Simulation summary

| Crystal | Space group | Method | V/N [Å^3/atom] |
|---|---|---|---|
| AgMnVO4 | Pc | r²SCAN | 16.1 |